* Al2NbSc (I4/mmm): r²SCAN crystallographic density Dx 4.52 g/cm^3, cohesive energy per atom 4.81 eV atom⁻¹, density of states at the Fermi level 0.496 per eV per atom
* Co2KSe2 (I4/mmm): r²SCAN crystallographic density Dx 5.02 g/cm^3, cohesive energy per atom 3.68 eV atom⁻¹, density of states at the Fermi level 0.42 per eV per atom
* Hf2Ni (Fddd): PBE crystallographic density Dx 12.77 g/cm^3, formation energy ΔEcp relative to the most competing phases 14 meV atom⁻¹, cohesive energy per atom 6.18 eV atom⁻¹, density of states at the Fermi level 1.11 per eV per atom
* Cl6Na2Zr (Pnnm): PBE crystallographic density Dx 2.19 g/cm^3, formation energy ΔEcp relative to the most competing phases -32 meV atom⁻¹, cohesive energy per atom 3.77 eV atom⁻¹; vs experiment: Cl6Na2Zr (P-3m1): density 2.43 g/cm³ (298 K)